Q: What does optB88-vdW//rev-vdW-DF2 give for the reaction Ru(cymene)(chd)* → Ru(cymene)* + chd* on Ru(0001) precovered with 3.8 NH per nm² (1.59 nm² cell, chd: 1,3-cyclohexadiene, cymene: p-cymene) (remark: the same calculation in rev-vdW-DF2 missed its lab check on clean surfaces' barriers; the path may rise further; only an estimate, as no saddle converged)?
A: The activation barrier from the adsorbed reactant is 1.49 eV.

Task: estimate the r2SCAN on HSE06 geometries result for a C_{O}-C_{Al} pair in corundum (Al₂O₃) (charge 0, spin 1/2, about C1 symmetry, nucleus: Al with 5 O at 1.83 to 1.98 Å and 1 C at 2.23 Å, 2.23 Å from the atom with the most spin) (remark: the isotropic part lacks core polarization).
Answer: isotropic ²⁷Al hyperfine coupling a 18.7 MHz and axial ²⁷Al hyperfine coupling b (A∥ = a + 2b) 4.55 MHz

Q: What does PW6B95-D3(BJ)//ωB97X-D3(BJ) give for the gas-phase protolysis Al(CH3CH(CH3)O)(CH3)2 + CH3C(O)OH → Al(CH3CH(CH3)O)(CH3C(O)O)(CH3) + CH4 (remark: the same calculation in ωB97M-V missed its lab check on activation energies)?
A: The activation enthalpy at 298 K (from separated reactants, singlet path) is -73.1 kJ/mol.

Task: estimate the rev-vdW-DF2//r2SCAN+rVV10 result for the reaction PH3(g) → PH2* + H* (dissociative adsorption; PH2 goes to the Ga atom and H to the Sb atom) at two bonded surface atoms (bare Ga and bare Sb) on clean GaAs (110) facet (1.35 nm² surface cell) (remark: not checked against measurements).
Answer: adsorption energy before reaction (negative if bound) -0.64 eV and reaction energy (from the separated reactants to the product) 0.17 eV